According to transition-state theory on rev-vdW-DF2//r2SCAN+rVV10 (no better than guessing on published processes), the initial uptake of bis(ethylbenzene)molybdenum with no inhibitor on bare cubic TaN(100), distorted versus amorphous SiO2 with 4.1 OH per nm² (precursor supplied at 10 Pa) (remark: this method missed its lab check on sticking probabilities; first steps on ideal surfaces, not a film's selectivity; one patch of a glass that a learned potential made; the limits are for a further step that takes 1 s or no time; the slab has a lower form; this approach missed its lab check on selectivity; uptake on SiO2 is rough; uptake on TaN(100) may be too high) has a lower limit of log10 of the uptake rate on TaN(100) over that on SiO2 (150 °C) of 6.5, a lower limit of log10 of the uptake rate on TaN(100) over that on SiO2 (250 °C) of 6.4, a lower limit of log10 of the uptake rate on TaN(100) over that on SiO2 (350 °C) of 6.2, a upper limit of log10 of the uptake rate on TaN(100) over that on SiO2 (150 °C) of 8.9, a upper limit of log10 of the uptake rate on TaN(100) over that on SiO2 (250 °C) of 10.9 and a upper limit of log10 of the uptake rate on TaN(100) over that on SiO2 (350 °C) of 12.2.